According to r2SCAN meta-GGA, BiP2O6 (Cmcm, orthorhombic) has a ⟨V_Bader⟩(Bi) of 22.1 Å3, a ⟨V_Bader⟩(P) of 2.9 Å3 and a ⟨V_Bader⟩(O) of 16.3 Å3.
According to r2SCAN meta-GGA, Pd2AgAu5 (Pbam) has a ⟨V_Bader⟩(Pd) of 15.6 Å3, a ⟨V_Bader⟩(Ag) of 15.0 Å3 and a ⟨V_Bader⟩(Au) of 17.6 Å3.
At the r²SCAN+U level, Cs2TlNiOF5 (I4mm) shows a ⟨V_Bader⟩(Cs) of 30.4 Å3, a ⟨V_Bader⟩(Tl) of 16.1 Å3, a ⟨V_Bader⟩(Ni) of 9.8 Å3, a ⟨V_Bader⟩(O) of 14.5 Å3 and a ⟨V_Bader⟩(F) of 14.2 Å3.
According to r2SCAN meta-GGA, Ti2NbSb2 (Cmc21, orthorhombic) has a ⟨V_Bader⟩(Ti) of 12.2 Å3, a ⟨V_Bader⟩(Nb) of 19.4 Å3 and a ⟨V_Bader⟩(Sb) of 28.9 Å3.
According to r²SCAN+rVV10, C6H4CuNO2 (Fdd2) has a ⟨V_Bader⟩(N) of 12.0 Å3, a ⟨V_Bader⟩(H) of 6.3 Å3, a ⟨V_Bader⟩(Cu) of 16.6 Å3, a ⟨V_Bader⟩(C) of 9.3 Å3 and a ⟨V_Bader⟩(O) of 16.5 Å3.
According to r²SCAN+rVV10, Ba2MgScSe5 (Cmc21, orthorhombic) has a ⟨V_Bader⟩(Ba) of 26.5 Å3, a ⟨V_Bader⟩(Mg) of 6.6 Å3, a ⟨V_Bader⟩(Sc) of 11.2 Å3 and a ⟨V_Bader⟩(Se) of 36.3 Å3.
At the r²SCAN+U+rVV10 level, KSn2VBr8 (P-1, triclinic) shows a ⟨V_Bader⟩(K) of 23.3 Å3, a ⟨V_Bader⟩(Sn) of 26.0 Å3, a ⟨V_Bader⟩(V) of 10.3 Å3 and a ⟨V_Bader⟩(Br) of 36.6 Å3.
At the r2SCAN meta-GGA level, EuAu2Ge2 (I4/mmm, tetragonal) shows a ⟨V_Bader⟩(Eu) of 20.1 Å3, a ⟨V_Bader⟩(Au) of 23.1 Å3 and a ⟨V_Bader⟩(Ge) of 18.9 Å3.